HfGaAl (Pmma)
functional: r²SCAN+SOC
E<sub>form</sub>: -0.4 eV per atom

HfNbAsP (P63mc)
functional: HSE06
mean density of states in a window of roughly ±0.2 eV centred on E<sub>F</sub>: 0.365 states/eV per atom